Experiment gives unstrained CoFe (CuZn type, Pm-3m) an ordered moment of 3 μB (for Fe, ordered state). RPBE predicts that B2 CoFe (-3% axial strain along [110] at fixed cross-section) has a density of states within about 0.2 eV of the Fermi level of 0.627 states/eV per atom, a mean Fermi velocity of 3.807 10⁵ m/s, a spin polarisation near the Fermi level of -53.38 %, a largest spin moment on one atom of 2.850 μB, an energy relative to the unstrained cell of 11.83 meV/atom and a uniaxial stress, positive in tension of -10.27 GPa. PBEsol gives BaSrTi2Se6 [P4/mmm] a density of states within about 0.2 eV of the Fermi level of 0.365 states/eV per atom. PBE predicts that CuPt-type PtAg has a density of states within about 0.2 eV of the Fermi level of 0.397 states/eV per atom and a mean Fermi velocity of 8.467 10⁵ m/s. SCAN predicts that CoFeN2 [P-4m2] ((001) in-plane biaxial strain of +0.8%) has a density of states within about 0.2 eV of the Fermi level of 0.615 states/eV per atom and a mean Fermi velocity of 3.247 10⁵ m/s. PBE predicts that Ga2PSb [P3m1] has a density of states within about 0.2 eV of the Fermi level of 0.057 states/eV per atom. PBE predicts that TaGe2Sb [R3m] has a density of states within about 0.2 eV of the Fermi level of 0.635 states/eV per atom and a mean Fermi velocity of 3.588 10⁵ m/s. PBEsol predicts that CoPt2NiSi4 [Pm] (+2% axial strain along [001] at fixed cross-section) has a density of states within about 0.2 eV of the Fermi level of 0.266 states/eV per atom, an energy relative to the unstrained cell of 4.763 meV/atom and a uniaxial stress, positive in tension of 5.800 GPa. r2SCAN gives AuGaS2 [P3m1] (on the lattice of AuInS2) a density of states within about 0.2 eV of the Fermi level of 0.230 states/eV per atom and a mean Fermi velocity of 3.714 10⁵ m/s. PBEsol gives LaFe2Ge2 [I4/mmm] a density of states within about 0.2 eV of the Fermi level of 0.832 states/eV per atom. PW91 predicts that Ag2In [P63/mmc] has a density of states within about 0.2 eV of the Fermi level of 0.229 states/eV per atom. PBE predicts that Ba2ZrTe4 [I4/mmm] (-1.6% biaxial strain in the (001) plane) (remark: doubtful) has a density of states within about 0.2 eV of the Fermi level of 0.098 states/eV per atom. r2SCAN predicts that RuFe [Cm] (remark: doubtful) has a density of states within about 0.2 eV of the Fermi level of 1.391 states/eV per atom. PBEsol predicts that SrCaFeNbO6 [F-43m] (at a pressure of 20 GPa) has a density of states within about 0.2 eV of the Fermi level of 0.339 states/eV per atom, a spin polarisation near the Fermi level of -99.99 % and a largest spin moment on one atom of 0.914 μB. PBE predicts that CuNiF4 [Cmmm] (uniaxial strain ∥ [100]: -3%) (remark: doubtful) has a density of states within about 0.2 eV of the Fermi level of 0.555 states/eV per atom, a spin polarisation near the Fermi level of 93.94 %, a largest spin moment on one atom of 1.546 μB, an energy relative to the unstrained cell of 5.701 meV/atom and a uniaxial stress, positive in tension of -4.990 GPa. MS2 predicts that WTaSe2Te2 [P3m1] (at a pressure of 8 GPa) has a density of states within about 0.2 eV of the Fermi level of 0.602 states/eV per atom. PBE predicts that ScAgC2 [P4/nmm] has a density of states within about 0.2 eV of the Fermi level of 0.218 states/eV per atom. PBEsol gives AcN [P63mc] a density of states within about 0.2 eV of the Fermi level of 0.075 states/eV per atom. PBE predicts that ordered Hf0.5Zr0.5N [P4/mmm] has a density of states within about 0.2 eV of the Fermi level of 0.320 states/eV per atom, a mean Fermi velocity of 9.806 10⁵ m/s, a shear modulus (Hill average) of 153.5 GPa, a Young's modulus (Hill average) of 384.4 GPa, an elastic constant C11 of 454.0 GPa and an elastic constant C12 of 204.7 GPa. TPSS predicts that ordered Sn0.5Ge0.5Pb3 [P-42m] ((001) in-plane biaxial strain of +0.75%) has a density of states within about 0.2 eV of the Fermi level of 0.252 states/eV per atom. AM05 predicts that TaSi4C5 [Imm2] has a density of states within about 0.2 eV of the Fermi level of 0.196 states/eV per atom. LDA gives ScSbSeTe2 [R3m] (remark: doubtful) a density of states within about 0.2 eV of the Fermi level of 0.021 states/eV per atom. LDA gives TiVO4 [Cmmm] ((100) in-plane biaxial strain of +2.4%) a density of states within about 0.2 eV of the Fermi level of 0.523 states/eV per atom, a spin polarisation near the Fermi level of 98.44 % and a largest spin moment on one atom of 1.020 μB. LDA gives ZrMoS4 [P-6m2] (uniaxial strain ∥ [0001]: -1.6%) (remark: doubtful) a density of states within about 0.2 eV of the Fermi level of 0.212 states/eV per atom. PBEsol predicts that B2 TiPd [Pm-3m] has a density of states within about 0.2 eV of the Fermi level of 1.529 states/eV per atom and a mean Fermi velocity of 3.640 10⁵ m/s.